DFT results

With TASK, we obtain for tetragonal KNaSmNbO$_5$ (P4/nmm) (remark: 4f levels left out) a calculated difference between the minimum direct gap and the fundamental gap with the TASK functional of 0.00 eV.

Calculations on tetragonal Zn$_3$BeS$_4$ (I$\bar{4}$2m) with TASK yield a calculated difference between the minimum direct gap and the fundamental gap with the TASK functional of 0.00 eV.

Calculations on ZnGeO$_3$ ilmenite with TASK yield a calculated difference between the minimum direct gap and the fundamental gap with the TASK functional of 0.15 eV.

With TASK, we obtain for Sr4OF6 (P42/nmc) a calculated difference between the minimum direct gap and the fundamental gap with the TASK functional of 0.00 eV.

Calculations on Tb(SO3)F (P21/m) with TASK (remark: 4f levels left out) yield a calculated difference between the minimum direct gap and the fundamental gap with the TASK functional of 0.02 eV.

Calculations on Sc3GaO6 (R-3) with TASK yield a calculated difference between the minimum direct gap and the fundamental gap with the TASK functional of 0.08 eV.

With TASK, we obtain for monoclinic YSc$_2$N$_3$ (C2/m) a calculated difference between the minimum direct gap and the fundamental gap with the TASK functional of 0.73 eV.

Calculations on half-Heusler ZrIrAs (F-43m) with TASK yield a calculated difference between the minimum direct gap and the fundamental gap with the TASK functional of 0.00 eV.

With TASK, we obtain for Li3RhH4 (Cmcm) a calculated difference between the minimum direct gap and the fundamental gap with the TASK functional of 0.10 eV.

Calculations on orthorhombic CdZn$_2$Se$_3$ (Cmc2$_1$) with TASK yield a calculated difference between the minimum direct gap and the fundamental gap with the TASK functional of 0.00 eV.

Calculations on triclinic Lu$_4$Hf$_3$O$_{12}$ (P$\bar{1}$) with TASK yield a calculated difference between the minimum direct gap and the fundamental gap with the TASK functional of 0.04 eV.

Calculations on rhombohedral ScNbNi$_2$Sn$_2$ (R3m) with TASK yield a calculated difference between the minimum direct gap and the fundamental gap with the TASK functional of 0.58 eV.